Simulation summary

crystal	symmetry	method	V/N [Å³ per atom]
ErMgNi	P-62m	r2SCAN meta-GGA	19.3